formula & symmetry & theory & result & experimental value \\
\hline
LaRh3B2 & P6/mmm & PBEsol & crystallographic density D_x 9.73 g/cm3; DOS at E_F 0.53 per eV per atom & - \\
CdCoF6 & R-3 & r²SCAN+U & crystallographic density D_x 4.74 g/cm3; energy above the lowest-energy combination of other phases -35 meV per atom & - \\
lanthanum titanium trioxide & R-3c & PBE & crystallographic density D_x 6.27 g/cm3; energy above the lowest-energy combination of other phases 31 meV per atom; E_coh 6.97 eV/atom; DOS at E_F 0.48 per eV per atom & - \\
Cs2NaRuCl6 & P-3m1 & r²SCAN & crystallographic density D_x 3.37 g/cm3; energy above the lowest-energy combination of other phases 0 meV per atom; E_coh 3.35 eV/atom & - \\
Gd2AuON & P3m1 & r²SCAN & crystallographic density D_x 9.40 g/cm3; E_coh 5.83 eV/atom & - \\
Cu2HgSnTe4 & I-42m & r²SCAN & crystallographic density D_x 6.56 g/cm3; energy above the lowest-energy combination of other phases 0 meV per atom; E_coh 2.76 eV/atom & density = 6.81 g/cm³ (tetragonal, calculated from X-ray cell) \\
CaPb2TeO6 & P21/c & r²SCAN & crystallographic density D_x 7.84 g/cm3; E_coh 4.43 eV/atom & CaPb2TeO6 (monoclinic): density = 7.888 g/cm³ (X-ray density) \\
YPd2Ga3 & P6/mmm & r²SCAN & crystallographic density D_x 8.19 g/cm3; energy above the lowest-energy combination of other phases 4 meV per atom; E_coh 4.26 eV/atom; DOS at E_F 0.32 per eV per atom & - \\
Tl2Co2Te2Cl & Cmmm & r²SCAN+rVV10 & crystallographic density D_x 7.75 g/cm3; energy above the lowest-energy combination of other phases 105 meV per atom; E_coh 3.38 eV/atom & - \\
Ta4FeNiB4 & P4/mnc & r²SCAN & crystallographic density D_x 13.09 g/cm3; E_coh 7.29 eV/atom; DOS at E_F 0.357 per eV per atom & - \\
La2CrH6 & Fm-3m & r²SCAN & crystallographic density D_x 5.48 g/cm3; energy above the lowest-energy combination of other phases 105 meV per atom; E_coh 3.32 eV/atom & - \\
Mn2CrSe3 & P63/mcm & r²SCAN & crystallographic density D_x 5.67 g/cm3; energy above the lowest-energy combination of other phases 57 meV per atom; E_coh 3.74 eV/atom & - \\
SrPtBi & Pnma & PBE & crystallographic density D_x 10.20 g/cm3; energy above the lowest-energy combination of other phases -38 meV per atom; E_coh 4.00 eV/atom; DOS at E_F 0.53 per eV per atom & - \\
CdFeInS4 & P3m1 & r²SCAN & crystallographic density D_x 4.17 g/cm3; E_coh 3.47 eV/atom & - \\
Cs2CdI2Cl4 & P4/mmm & r²SCAN+rVV10 & crystallographic density D_x 3.44 g/cm3; energy above the lowest-energy combination of other phases 44 meV per atom; E_coh 2.74 eV/atom & - \\
Ta3B8 & Fmmm & r²SCAN & crystallographic density D_x 9.93 g/cm3; E_coh 7.29 eV/atom; DOS at E_F 0.171 per eV per atom & - \\